Computed values

tetragonal Cd1 Pb6 S7 (No. 139); r²SCAN+rVV10; average volume per atom: 25.5 Å3/atom